compound & symmetry & case & method & calculated VBM–CBM gap [eV] \\
\hline
ScRuIn & #107 & (110) facet, 11.8 Å thick film & HSE06 & 0.00 \\
Ba$_{2}$MgAgAl$_{4}$ & #12 & - & r²SCAN+SOC & 0.00 \\
Bi$_{2}$AsS & #166 & (11$\bar{2}$0) facet, 8.0 Å thick film & HSE12s+SOC & 0.00 \\
PdCuSn2 & P-3m1 & (11-20) surface, 8.2 Å film & r²SCAN & 0.00 \\